Computed values

MnNiP2S6 in C2, 2D sheet, 2 monolayers; rev-vdW-DF2; largest on-site spin moment 4.241 Bohr magnetons
ordered Sn0.5Si0.5O2 in C222_1, chlorine on the oxygen site (site 2 of 2), with 12.5% chlorine; GGA-PBEsol (remark: doubtful); largest on-site spin moment 0.341 Bohr magnetons
HfGeTi2O8 in P3, nitrogen on the oxygen site (next to 1 Hf and 1 Ti), with 12.5% nitrogen; r²SCAN (remark: doubtful); largest on-site spin moment 0.589 Bohr magnetons
SnSeO4 in Pnma, In substituting for Sn, 1 in 4; GGA-PBEsol (remark: doubtful); largest on-site spin moment 0.161 Bohr magnetons